DFT results

DFT (PBEsol) gives ordered Mg$_{0.5}$Zn$_{0.5}$O (P4/mmm, #123) (3/3 SL) a ρ of 5.293 g/cc, an average distance from each atom to its closest neighbor of 2.107 Å, a cell length a of 2.999 Å, a unit cell dimension c of 12.73 Å, a Mg–neighbour distance averaged over the 6 closest atoms of 2.115 Å and a Zn–neighbour distance averaged over the 6 closest atoms of 2.127 Å.
r2SCAN meta-GGA predicts that LiYbAg$_2$Sb$_2$ (P$\bar{3}$m1, #164) (remark: doubtful) has a ΔE$_f$ of -0.57 eV/atom.
DFT (PBEsol) predicts that ordered Cs$_{0.5}$Rb$_{0.5}$CN (Pc, #7) (2/2 SL) has an electron effective mass m* of 0.79 m_e.
r2SCAN+SOC predicts that Pd$_3$CuIn (C2/c, #15) has a DOS within ~0.4 eV of E$_F$ of 0.378 states/eV per atom.
PBEsol+D3 predicts that AgCuAuInBi$_2$ (Pmm2, #25) (1/1 SL) has a V/N of 22.5 Å^3/atom.
SG4 predicts that CaPtSi (P4/nmm, #129) has a ΔE$_f$ of -0.81 eV/atom.
SOGGA predicts that Ge2AsP (Amm2) (1 + 1 superlattice) has a DOS within ~0.4 eV of E$_F$ of 0.254 states/eV per atom.
HSE06 hybrid DFT gives CoNiSi$_2$ (P2$_1$/m, #11) (4/4 SL) a theoretical band gap E$_g$ of 0.00 eV.